DFT results

CaRu2P2 (I4/mmm), r2SCAN structure; HSE06 + Boltzmann transport with a constant mean free path (remark: the same calculation in r2SCAN missed its lab check); weak-field ordinary Hall coefficient at 295 K with the magnetic field along the a axis: 2.41 ×10⁻¹⁰ m³/C; 295 K low-field ordinary Hall coefficient (B along c, electrons negative, holes positive): -3.65 ×10⁻¹⁰ m³/C; low-field ordinary Hall constant at 295 K, averaged over field directions (positive if hole-like): 0.392 ×10⁻¹⁰ m³/C
V₂CAs MAX phase, geometry optimized at the r²SCAN level; LAK + Boltzmann transport with a constant mean free path (remark: the same calculation in r2SCAN missed its lab check); weak-field ordinary Hall coefficient at 295 K with the magnetic field along the a axis: -0.924 ×10⁻¹⁰ m³/C; 295 K low-field ordinary Hall coefficient (B along c, electrons negative, holes positive): -2.94 ×10⁻¹⁰ m³/C; low-field ordinary Hall constant at 295 K, averaged over field directions (positive if hole-like): -1.59 ×10⁻¹⁰ m³/C
rock-salt YAs (Fm-3m), r2SCAN structure; PBEsol + Boltzmann transport with a constant relaxation time (remark: the same calculation in r2SCAN missed its lab check on Hall coefficients for a constant mean free path; the mean Hall coefficient's sign depends on the scattering that is assumed); weak-field ordinary Hall coefficient at 295 K: -7.46 ×10⁻¹⁰ m³/C
antiperovskite Sc₃AlC (Pm-3m), geometry optimized at the r²SCAN level; LAK + Boltzmann transport with a constant relaxation time (remark: the same calculation in r2SCAN missed its lab check on Hall coefficients for a constant mean free path); weak-field ordinary Hall coefficient at 295 K: -119 ×10⁻¹⁰ m³/C
BaIn (Cmcm), r2SCAN-optimized geometry with lattice parameters c < a < b; HSE06 + Boltzmann transport with a constant relaxation time (remark: the same calculation in r2SCAN missed its lab check on Hall coefficients for a constant mean free path; the mean Hall coefficient's sign depends on the scattering that is assumed); weak-field ordinary Hall coefficient at 295 K with the magnetic field along the a axis: -13.1 ×10⁻¹⁰ m³/C; normal Hall coefficient at 295 K (low field along b, negative for n-type conduction): -0.567 ×10⁻¹⁰ m³/C; 295 K low-field ordinary Hall coefficient (B along c, electrons negative, holes positive): -19.2 ×10⁻¹⁰ m³/C; low-field ordinary Hall constant at 295 K, averaged over field directions (positive if hole-like): -11.0 ×10⁻¹⁰ m³/C
Ca₂Ag₇ (Cmcm), r2SCAN-relaxed structure, b < a < c; HSE06 + Boltzmann transport with a constant mean free path (remark: the same calculation in r2SCAN missed its lab check); weak-field ordinary Hall coefficient at 295 K with the magnetic field along the a axis: 3.06 ×10⁻¹⁰ m³/C; normal Hall coefficient at 295 K (low field along b, negative for n-type conduction): 2.03 ×10⁻¹⁰ m³/C; 295 K low-field ordinary Hall coefficient (B along c, electrons negative, holes positive): 4.17 ×10⁻¹⁰ m³/C; low-field ordinary Hall constant at 295 K, averaged over field directions (positive if hole-like): 3.09 ×10⁻¹⁰ m³/C
LuAgSn (P63mc), r2SCAN structure; r2SCAN with spin–orbit coupling + Boltzmann transport with a constant relaxation time (remark: the same calculation in r2SCAN missed its lab check on Hall coefficients for a constant mean free path; the mean Hall coefficient's sign depends on the scattering that is assumed; so anisotropic that a polycrystal's value can lie far from the mean); weak-field ordinary Hall coefficient at 295 K with the magnetic field along the a axis: 16.2 ×10⁻¹⁰ m³/C; 295 K low-field ordinary Hall coefficient (B along c, electrons negative, holes positive): 28.8 ×10⁻¹⁰ m³/C; low-field ordinary Hall constant at 295 K, averaged over field directions (positive if hole-like): 20.4 ×10⁻¹⁰ m³/C
tetragonal BaNi₂P₄, geometry optimized at the r²SCAN level; HSE06 + Boltzmann transport with a constant relaxation time (remark: the same calculation in r2SCAN missed its lab check on Hall coefficients for a constant mean free path); weak-field ordinary Hall coefficient at 295 K with the magnetic field along the a axis: 3.56 ×10⁻¹⁰ m³/C; 295 K low-field ordinary Hall coefficient (B along c, electrons negative, holes positive): 4.36 ×10⁻¹⁰ m³/C; low-field ordinary Hall constant at 295 K, averaged over field directions (positive if hole-like): 3.83 ×10⁻¹⁰ m³/C
CaIr₂Ge₂ (I4/mmm), geometry optimized at the r²SCAN level; r2SCAN with spin–orbit coupling + Boltzmann transport with a constant relaxation time (remark: the same calculation in r2SCAN missed its lab check on Hall coefficients for a constant mean free path); weak-field ordinary Hall coefficient at 295 K with the magnetic field along the a axis: 3.91 ×10⁻¹⁰ m³/C; 295 K low-field ordinary Hall coefficient (B along c, electrons negative, holes positive): -0.993 ×10⁻¹⁰ m³/C; low-field ordinary Hall constant at 295 K, averaged over field directions (positive if hole-like): 2.27 ×10⁻¹⁰ m³/C
C14 Laves phase KAg₂, geometry optimized at the r²SCAN level; r2SCAN with spin–orbit coupling + Boltzmann transport with a constant mean free path (remark: the same calculation in r2SCAN missed its lab check); weak-field ordinary Hall coefficient at 295 K with the magnetic field along the a axis: -0.897 ×10⁻¹⁰ m³/C; 295 K low-field ordinary Hall coefficient (B along c, electrons negative, holes positive): -4.48 ×10⁻¹⁰ m³/C; low-field ordinary Hall constant at 295 K, averaged over field directions (positive if hole-like): -2.09 ×10⁻¹⁰ m³/C
Pt₂Sn₃ (P6₃/mmc), geometry optimized at the r²SCAN level; PBEsol + Boltzmann transport with a constant mean free path (remark: the same calculation in r2SCAN missed its lab check; so anisotropic that a polycrystal's value can lie far from the mean); weak-field ordinary Hall coefficient at 295 K with the magnetic field along the a axis: -0.140 ×10⁻¹⁰ m³/C; 295 K low-field ordinary Hall coefficient (B along c, electrons negative, holes positive): -0.206 ×10⁻¹⁰ m³/C; low-field ordinary Hall constant at 295 K, averaged over field directions (positive if hole-like): -0.162 ×10⁻¹⁰ m³/C
Li₂CuSn (F-43m), geometry optimized at the r²SCAN level; r2SCAN + Boltzmann transport with a constant mean free path (remark: this method missed its lab check); weak-field ordinary Hall coefficient at 295 K: 2.15 ×10⁻¹⁰ m³/C
Ni₃In₂S₂ (R-3m), geometry optimized at the r²SCAN level; HSE06 + Boltzmann transport with a constant mean free path (remark: the same calculation in r2SCAN missed its lab check; so anisotropic that a polycrystal's value can lie far from the mean); weak-field ordinary Hall coefficient at 295 K with the magnetic field along the a axis: -2.74 ×10⁻¹⁰ m³/C; 295 K low-field ordinary Hall coefficient (B along c, electrons negative, holes positive): 3.70 ×10⁻¹⁰ m³/C; low-field ordinary Hall constant at 295 K, averaged over field directions (positive if hole-like): -0.594 ×10⁻¹⁰ m³/C
Pd₃In (Pm-3m); PBEsol + Boltzmann transport with electron-phonon scattering (remark: the same calculation in r2SCAN missed its lab check on Hall coefficients for a constant mean free path; may not be converged); weak-field ordinary Hall coefficient at 295 K: 0.001 ×10⁻¹⁰ m³/C
ScIrGe (Pnma), r2SCAN structure, axes b < a < c; HSE06 + Boltzmann transport with a constant mean free path (remark: the same calculation in r2SCAN missed its lab check; its Fermi surface is small, so slight doping could change this greatly; the mean Hall coefficient's sign depends on the scattering that is assumed); weak-field ordinary Hall coefficient at 295 K with the magnetic field along the a axis: 50.1 ×10⁻¹⁰ m³/C; normal Hall coefficient at 295 K (low field along b, negative for n-type conduction): 44.3 ×10⁻¹⁰ m³/C; 295 K low-field ordinary Hall coefficient (B along c, electrons negative, holes positive): -72.4 ×10⁻¹⁰ m³/C; low-field ordinary Hall constant at 295 K, averaged over field directions (positive if hole-like): 7.31 ×10⁻¹⁰ m³/C
BaAg2 (P6/mmm), r2SCAN structure; LAK + Boltzmann transport with a constant relaxation time (remark: the same calculation in r2SCAN missed its lab check on Hall coefficients for a constant mean free path); weak-field ordinary Hall coefficient at 295 K with the magnetic field along the a axis: -4.59 ×10⁻¹⁰ m³/C; 295 K low-field ordinary Hall coefficient (B along c, electrons negative, holes positive): -5.61 ×10⁻¹⁰ m³/C; low-field ordinary Hall constant at 295 K, averaged over field directions (positive if hole-like): -4.93 ×10⁻¹⁰ m³/C
SrPdAs (P6₃/mmc), geometry optimized at the r²SCAN level; PBEsol + Boltzmann transport with a constant relaxation time (remark: the same calculation in r2SCAN missed its lab check on Hall coefficients for a constant mean free path; so anisotropic that a polycrystal's value can lie far from the mean); weak-field ordinary Hall coefficient at 295 K with the magnetic field along the a axis: 1.90 ×10⁻¹⁰ m³/C; 295 K low-field ordinary Hall coefficient (B along c, electrons negative, holes positive): 4.55 ×10⁻¹⁰ m³/C; low-field ordinary Hall constant at 295 K, averaged over field directions (positive if hole-like): 2.79 ×10⁻¹⁰ m³/C
MoNiP (P-62m), geometry optimized at the r²SCAN level; r2SCAN + Boltzmann transport with a constant mean free path (remark: this method missed its lab check); weak-field ordinary Hall coefficient at 295 K with the magnetic field along the a axis: -5.68 ×10⁻¹⁰ m³/C; 295 K low-field ordinary Hall coefficient (B along c, electrons negative, holes positive): -6.01 ×10⁻¹⁰ m³/C; low-field ordinary Hall constant at 295 K, averaged over field directions (positive if hole-like): -5.79 ×10⁻¹⁰ m³/C
BaAlGe (P-6m2), geometry optimized at the r²SCAN level; HSE06 + Boltzmann transport with a constant relaxation time (remark: the same calculation in r2SCAN missed its lab check on Hall coefficients for a constant mean free path; the lattice has imaginary phonons at 295 K in one or more functionals; so anisotropic that a polycrystal's value can lie far from the mean); weak-field ordinary Hall coefficient at 295 K with the magnetic field along the a axis: 4.27 ×10⁻¹⁰ m³/C; 295 K low-field ordinary Hall coefficient (B along c, electrons negative, holes positive): -2.46 ×10⁻¹⁰ m³/C; low-field ordinary Hall constant at 295 K, averaged over field directions (positive if hole-like): 2.03 ×10⁻¹⁰ m³/C
SrIrP (P2₁3), geometry optimized at the r²SCAN level; HSE06 + Boltzmann transport with a constant mean free path (remark: the same calculation in r2SCAN missed its lab check); weak-field ordinary Hall coefficient at 295 K: 9.86 ×10⁻¹⁰ m³/C
α-La₃Al₁₁, r2SCAN-relaxed structure, a < b < c; LAK + Boltzmann transport with a constant relaxation time (remark: the same calculation in r2SCAN missed its lab check on Hall coefficients for a constant mean free path; the mean Hall coefficient's sign depends on the scattering that is assumed); weak-field ordinary Hall coefficient at 295 K with the magnetic field along the a axis: -0.652 ×10⁻¹⁰ m³/C; normal Hall coefficient at 295 K (low field along b, negative for n-type conduction): 2.30 ×10⁻¹⁰ m³/C; 295 K low-field ordinary Hall coefficient (B along c, electrons negative, holes positive): 1.84 ×10⁻¹⁰ m³/C; low-field ordinary Hall constant at 295 K, averaged over field directions (positive if hole-like): 1.16 ×10⁻¹⁰ m³/C
IrIn₂ (Fddd), r2SCAN-relaxed structure, a < b < c; r2SCAN with spin–orbit coupling + Boltzmann transport with a constant relaxation time (remark: the same calculation in r2SCAN missed its lab check on Hall coefficients for a constant mean free path); weak-field ordinary Hall coefficient at 295 K with the magnetic field along the a axis: 0.772 ×10⁻¹⁰ m³/C; normal Hall coefficient at 295 K (low field along b, negative for n-type conduction): 5.11 ×10⁻¹⁰ m³/C; 295 K low-field ordinary Hall coefficient (B along c, electrons negative, holes positive): 1.48 ×10⁻¹⁰ m³/C; low-field ordinary Hall constant at 295 K, averaged over field directions (positive if hole-like): 2.46 ×10⁻¹⁰ m³/C
K₂Au₃ (Immm), r2SCAN-relaxed structure, a < b < c; HSE06 + Boltzmann transport with a constant mean free path (remark: the same calculation in r2SCAN missed its lab check; a component's sign depends on the scattering that is assumed; so anisotropic that a polycrystal's value can lie far from the mean); weak-field ordinary Hall coefficient at 295 K with the magnetic field along the a axis: -4.95 ×10⁻¹⁰ m³/C; normal Hall coefficient at 295 K (low field along b, negative for n-type conduction): -6.02 ×10⁻¹⁰ m³/C; 295 K low-field ordinary Hall coefficient (B along c, electrons negative, holes positive): 0.280 ×10⁻¹⁰ m³/C; low-field ordinary Hall constant at 295 K, averaged over field directions (positive if hole-like): -3.56 ×10⁻¹⁰ m³/C
Mg₂Ir₅ZnB₂ (P4/mbm), geometry optimized at the r²SCAN level; PBEsol + Boltzmann transport with a constant mean free path (remark: the same calculation in r2SCAN missed its lab check; a component's sign depends on the scattering that is assumed; so anisotropic that a polycrystal's value can lie far from the mean); weak-field ordinary Hall coefficient at 295 K with the magnetic field along the a axis: 2.69 ×10⁻¹⁰ m³/C; 295 K low-field ordinary Hall coefficient (B along c, electrons negative, holes positive): -1.05 ×10⁻¹⁰ m³/C; low-field ordinary Hall constant at 295 K, averaged over field directions (positive if hole-like): 1.44 ×10⁻¹⁰ m³/C